Formula  Symmetry  System  Method  Remark  Result  measured
tetragonal WO3  P4/ncc  +1.5% uniaxial strain along [001]  GGA-PBEsol  doubtful  spectral reflectance at 589 nm 28.43 %; index of refraction n for 589 nm light 3.060; k (589 nm) 0.787; index of refraction n for 193 nm light 1.318; k (193 nm) 1.039  unstrained WO3 (P21/c): refractive index = 2.3
Al1 Mo1 V2  P4_2/mmc  -  MS1  -  spectral reflectance at 589 nm 58.94 %; index of refraction n for 589 nm light 3.788; k (589 nm) 3.739; index of refraction n for 193 nm light 1.150; k (193 nm) 2.122  -
β-Zn2P2O7  -  -  HSE06+BSE  -  spectral reflectance at 589 nm 8.552 %; index of refraction n for 589 nm light 1.827  -
scrutinyite-type SnO2  -  biaxial ε_∥ = -4.5%, (100) plane  HSE06+BSE  -  spectral reflectance at 589 nm 12.17 %; index of refraction n for 589 nm light 2.071  unstrained SnO2 (rutile, P42/mnm): refractive index = 2.006
Cu1 La2 Ni4 Si3  P-4m2  -  GGA-PBEsol  -  spectral reflectance at 589 nm 53.44 %; index of refraction n for 589 nm light 2.480; k (589 nm) 3.033; index of refraction n for 193 nm light 1.641; k (193 nm) 1.864  -
ordered Nb3Al0.5Ga0.5  Amm2  -  GGA-PBEsol  -  spectral reflectance at 589 nm 59.43 %; index of refraction n for 589 nm light 3.624; k (589 nm) 3.788; index of refraction n for 193 nm light 1.446; k (193 nm) 2.435  -
H2 O2 Te1  P4/mmm  -  r2SCAN+D3(BJ)  -  spectral reflectance at 589 nm 41.61 %; index of refraction n for 589 nm light 0.358; k (589 nm) 0.781; index of refraction n for 193 nm light 1.198; k (193 nm) 0.529  -
Bi2 K1 O6 Ru1  R3  biaxial ε_∥ = -2.4%, (0001) plane  GGA-PBEsol  -  spectral reflectance at 589 nm 19.92 %; index of refraction n for 589 nm light 2.233; k (589 nm) 0.838; index of refraction n for 193 nm light 1.849; k (193 nm) 1.786  -
Al3 Ga3 N5 P1  Pmm2  -0.5% uniaxial deformation along [010]  r²SCAN  -  spectral reflectance at 589 nm 17.82 %; index of refraction n for 589 nm light 2.457; k (589 nm) 0.090; index of refraction n for 193 nm light 2.702; k (193 nm) 1.759  -
B2 Fe1 Mo2  P4/mbm  biaxial ε_∥ = +2.4%, (110) plane  r2SCAN+rVV10  -  spectral reflectance at 589 nm 56.03 %; index of refraction n for 589 nm light 3.334; k (589 nm) 3.398; index of refraction n for 193 nm light 1.877; k (193 nm) 2.562  -
O1 Ti2 Zr2  P4/mmm  biaxially strained by +1.6% in the (110) plane, cell otherwise fixed  GGA-PBEsol  -  spectral reflectance at 589 nm 61.00 %; index of refraction n for 589 nm light 3.065; k (589 nm) 3.862; index of refraction n for 193 nm light 1.019; k (193 nm) 1.868  -
Ba1 In1 Sn4  Immm  -  GGA-PBEsol  -  spectral reflectance at 589 nm 70.28 %; index of refraction n for 589 nm light 2.521; k (589 nm) 4.641; index of refraction n for 193 nm light 0.528; k (193 nm) 1.974  -
H3 I1 Pb2  P-3m1  -  v2-sregTM  -  spectral reflectance at 589 nm 38.45 %; index of refraction n for 589 nm light 4.079; k (589 nm) 0.844; index of refraction n for 193 nm light 1.068; k (193 nm) 1.813  -
Ti4PbSn  P-6m2  on the lattice of Ti4GaSn  GGA-PBEsol  -  spectral reflectance at 589 nm 55.05 %; index of refraction n for 589 nm light 3.279; k (589 nm) 3.297; index of refraction n for 193 nm light 2.182; k (193 nm) 2.189  -
O4 Sr1  C2/c  +1.2% shear deformation between [100] and [010]  r²SCAN  -  spectral reflectance at 589 nm 87.64 %; index of refraction n for 589 nm light 0.041; k (589 nm) 0.498; index of refraction n for 193 nm light 1.584; k (193 nm) 0.277  -
ZrNbPt2Pd4  P4/mmm  -  TPSS  -  spectral reflectance at 589 nm 61.70 %; index of refraction n for 589 nm light 5.144; k (589 nm) 3.997; index of refraction n for 193 nm light 1.094; k (193 nm) 2.023  -
Au1 Pd12 Sn3  P4/mmm  -  TASK  -  spectral reflectance at 589 nm 62.64 %; index of refraction n for 589 nm light 2.847; k (589 nm) 3.960; index of refraction n for 193 nm light 1.325; k (193 nm) 1.644  -
HBr3  P21/m  -  HSE06+D3(BJ)  -  spectral reflectance at 589 nm 18.38 %; index of refraction n for 589 nm light 2.462; k (589 nm) 0.283; index of refraction n for 193 nm light 2.112; k (193 nm) 0.836  -
Cu1 F6 Mo1  R-3  -  GGA-PBEsol  -  spectral reflectance at 589 nm 4.782 %; index of refraction n for 589 nm light 1.460; index of refraction n for 193 nm light 1.145  -
In1 Ni2 Ti2  P4/mbm  -  r²SCAN  -  spectral reflectance at 589 nm 57.54 %; index of refraction n for 589 nm light 3.344; k (589 nm) 3.554; index of refraction n for 193 nm light 1.425; k (193 nm) 2.157  -
As3 Ga1 In5 Sb3  Pmm2  -  GGA-PBEsol  -  spectral reflectance at 589 nm 41.44 %; index of refraction n for 589 nm light 3.905; index of refraction n for 193 nm light 0.787; k (193 nm) 2.130  -
Ir1 Mg1 Sn2  Cmcm  -  r²SCAN  -  spectral reflectance at 589 nm 51.24 %; index of refraction n for 589 nm light 3.842; k (589 nm) 2.842; index of refraction n for 193 nm light 1.370; k (193 nm) 2.511  -
Ag1 Ba1 O4 Sb1  P-42c  -  GGA-PBEsol  -  spectral reflectance at 589 nm 12.78 %; index of refraction n for 589 nm light 2.083; k (589 nm) 0.220; index of refraction n for 193 nm light 2.022; k (193 nm) 0.711; onset of the high-absorption region (α ≥ 10/μm) 2.593 eV  -
As1 Te1 Y1  Pnma  +3% shear deformation between [001] and [100]  r²SCAN  doubtful: the cells may differ in a second way, such as a distortion that only some of them made, so their differences needn't come from the stated change  spectral reflectance at 589 nm 40.20 %; index of refraction n for 589 nm light 3.562; k (589 nm) 1.736; index of refraction n for 193 nm light 1.407; k (193 nm) 2.204  -